Compound  Space group  Theory  Remark  Result  measured
SrGeOS2  P212121  HSE06  -  electronic contribution to the dielectric constant 3.80; optical index n 1.95; linear birefringence 0.122; sub-bandgap reflectance 0.104; electronic polarizability 13.4 Å³ per formula unit  -
Ba2MnUO6  Fm-3m  r2SCAN+U and HSE06  has imaginary modes  electronic contribution to the dielectric constant 4.43; optical index n 2.10; linear birefringence 0.000; sub-bandgap reflectance 0.127; electronic polarizability 19.4 Å³ per formula unit; maximum polar LO phonon wavenumber 665 cm^-1  -
CaRhF6  R-3  HSE06  -  electronic contribution to the dielectric constant 2.39; optical index n 1.55; linear birefringence 0.019; sub-bandgap reflectance 0.046; electronic polarizability 8.83 Å³ per formula unit  -
trigonal Ba₃Sc₂MoO₉  P3̄m1  HSE06  -  electronic contribution to the dielectric constant 4.49; optical index n 2.12; linear birefringence 0.015; sub-bandgap reflectance 0.129; electronic polarizability 26.9 Å³ per formula unit  -
triclinic Na₃Th(PO₄)(P₂O₇)  P1̄  HSE06  -  electronic contribution to the dielectric constant 2.65; optical index n 1.63; linear birefringence 0.024; sub-bandgap reflectance 0.057; electronic polarizability 19.2 Å³ per formula unit  -
orthorhombic BiCuSCl₂  Cmcm  r²SCAN  has imaginary modes  electronic contribution to the dielectric constant 7.73; optical index n 2.78; linear birefringence 0.286; sub-bandgap reflectance 0.222; electronic polarizability 18.1 Å³ per formula unit; maximum polar LO phonon wavenumber 315 cm^-1  -
cubic Ba₂MgUO₆  Fm3̄m  r²SCAN  has imaginary modes  electronic contribution to the dielectric constant 4.07; ionic part of the relative permittivity 14.3; optical index n 2.02; linear birefringence 0.000; sub-bandgap reflectance 0.114; electronic polarizability 17.8 Å³ per formula unit  -
PbTeO3  P41  r²SCAN  -  electronic contribution to the dielectric constant 4.94; ionic part of the relative permittivity 18.9; optical index n 2.22; linear birefringence 0.042; sub-bandgap reflectance 0.144; electronic polarizability 11.7 Å³ per formula unit  PbTeO3 (plumbotellurite, α, orthorhombic): refractive index 2.23 (at 589 nm)
triclinic Ca₄ZrTi₃Si₄O₂₀  P1̄  HSE06  -  electronic contribution to the dielectric constant 3.65; optical index n 1.91; linear birefringence 0.150; sub-bandgap reflectance 0.098; electronic polarizability 42.3 Å³ per formula unit  -
tetragonal EuCuSeF  P4/nmm  HSE06  -  electronic contribution to the dielectric constant 5.59; optical index n 2.36; linear birefringence 0.318; sub-bandgap reflectance 0.164; electronic polarizability 10.2 Å³ per formula unit  -
rhombohedral Mg₂ScTaO₆  R3  r²SCAN  -  electronic contribution to the dielectric constant 4.00; ionic part of the relative permittivity 13.9; optical index n 2.00; linear birefringence 0.030; sub-bandgap reflectance 0.111; electronic polarizability 13.1 Å³ per formula unit  -
hexagonal Sr₄Mg₃F₁₄  P6̄2m  r²SCAN  -  electronic contribution to the dielectric constant 2.17; ionic part of the relative permittivity 7.83; optical index n 1.47; linear birefringence 0.009; sub-bandgap reflectance 0.036; electronic polarizability 18.5 Å³ per formula unit  -
CaZr4O9  C2/m  r²SCAN  has imaginary modes  electronic contribution to the dielectric constant 4.52; optical index n 2.13; linear birefringence 0.114; sub-bandgap reflectance 0.130; electronic polarizability 22.4 Å³ per formula unit; maximum polar LO phonon wavenumber 739 cm^-1  -
monoclinic ZnNiGaO₄  C2/c  r2SCAN+U and HSE06  -  electronic contribution to the dielectric constant 4.79; ionic part of the relative permittivity 5.33; optical index n 2.19; linear birefringence 0.209; sub-bandgap reflectance 0.139; electronic polarizability 9.42 Å³ per formula unit  -
triclinic YFeW₂O₈  P1̄  HSE06  -  electronic contribution to the dielectric constant 4.94; optical index n 2.22; linear birefringence 0.205; sub-bandgap reflectance 0.144; electronic polarizability 19.5 Å³ per formula unit  -
NbBr4  C2/m  HSE06  -  electronic contribution to the dielectric constant 5.02; optical index n 2.24; linear birefringence 0.547; sub-bandgap reflectance 0.147; electronic polarizability 19.6 Å³ per formula unit  -
hexagonal Sr₃(BO₃)As  P6₃/mmc  HSE06  -  electronic contribution to the dielectric constant 4.46; optical index n 2.11; linear birefringence 0.096; sub-bandgap reflectance 0.128; electronic polarizability 20.1 Å³ per formula unit  -
orthorhombic Ca₂LaTaN₄  Pmn2₁  r²SCAN  -  electronic contribution to the dielectric constant 5.38; ionic part of the relative permittivity 7.67; optical index n 2.32; linear birefringence 0.126; sub-bandgap reflectance 0.158; electronic polarizability 19.9 Å³ per formula unit  -
rhombohedral La₂MgTiO₆  R3̄  HSE06  -  electronic contribution to the dielectric constant 4.52; optical index n 2.13; linear birefringence 0.055; sub-bandgap reflectance 0.130; electronic polarizability 15.7 Å³ per formula unit  -
monoclinic CrSn(SO₄)₂  C2/m  HSE06  -  electronic contribution to the dielectric constant 3.10; optical index n 1.76; linear birefringence 0.027; sub-bandgap reflectance 0.076; electronic polarizability 15.9 Å³ per formula unit  -
tetragonal AgRuO₄  I4₁/a  HSE06  -  electronic contribution to the dielectric constant 7.33; optical index n 2.71; linear birefringence 0.157; sub-bandgap reflectance 0.212; electronic polarizability 12.6 Å³ per formula unit  -
monoclinic Zr₂TiSnO₈  P2  HSE06  -  electronic contribution to the dielectric constant 4.58; optical index n 2.14; linear birefringence 0.097; sub-bandgap reflectance 0.132; electronic polarizability 18.4 Å³ per formula unit  -
tetragonal K₂UGeO₆  P4₂/m  HSE06  -  electronic contribution to the dielectric constant 3.04; optical index n 1.74; linear birefringence 0.012; sub-bandgap reflectance 0.074; electronic polarizability 15.7 Å³ per formula unit  -
CaSO₄·2H₂O gypsum  -  r2SCAN and r2SCAN+rVV10  -  electronic contribution to the dielectric constant 2.41; ionic part of the relative permittivity 4.12; optical index n 1.55; linear birefringence 0.016; sub-bandgap reflectance 0.047; electronic polarizability 9.13 Å³ per formula unit  refractive index 1.521 (at 589 nm), size of the birefringence 0.0091 (gypsum, single crystal, at 600 nm)
triclinic Gd₄Zr₃O₁₂  P1̄  r2SCAN and HSE06  -  electronic contribution to the dielectric constant 4.11; ionic part of the relative permittivity 16.5; optical index n 2.03; linear birefringence 0.035; sub-bandgap reflectance 0.115; electronic polarizability 31.3 Å³ per formula unit  -
cubic Mg₃HgTe₄  P4̄3m  HSE06  -  electronic contribution to the dielectric constant 6.10; optical index n 2.47; linear birefringence 0.000; sub-bandgap reflectance 0.179; electronic polarizability 40.5 Å³ per formula unit  -
Sr3V2O8  R-3m  r²SCAN  has imaginary modes  electronic contribution to the dielectric constant 3.59; optical index n 1.89; linear birefringence 0.012; sub-bandgap reflectance 0.096; electronic polarizability 20.2 Å³ per formula unit; maximum polar LO phonon wavenumber 973 cm^-1  -
tetragonal Mn₃O₄  I4₁/a  HSE06  -  electronic contribution to the dielectric constant 4.89; optical index n 2.21; linear birefringence 0.139; sub-bandgap reflectance 0.142; electronic polarizability 10.6 Å³ per formula unit  Mn3O4 (hausmannite, I41/amd): size of the birefringence 0.31 (at 589 nm, uniaxial negative); Mn3O4 (tetragonal, I41/amd): refractive index 2.46 (293 K)
orthorhombic BaCuScSe₃  Cmcm  r²SCAN  -  electronic contribution to the dielectric constant 7.72; ionic part of the relative permittivity 11.0; optical index n 2.78; linear birefringence 0.308; sub-bandgap reflectance 0.222; electronic polarizability 23.9 Å³ per formula unit  -
monoclinic CuMg₂O₃  C2/m  HSE06  -  electronic contribution to the dielectric constant 3.86; optical index n 1.97; linear birefringence 0.267; sub-bandgap reflectance 0.106; electronic polarizability 6.61 Å³ per formula unit  -
monoclinic Ag₂HfF₇  C2/c  r2SCAN and HSE06  -  electronic contribution to the dielectric constant 5.41; ionic part of the relative permittivity 9.67; optical index n 2.33; linear birefringence 1.553; sub-bandgap reflectance 0.159; electronic polarizability 16.9 Å³ per formula unit  -
triclinic SrGeO₃  P1̄  r²SCAN  -  electronic contribution to the dielectric constant 3.01; ionic part of the relative permittivity 5.99; optical index n 1.73; linear birefringence 0.018; sub-bandgap reflectance 0.072; electronic polarizability 7.21 Å³ per formula unit  -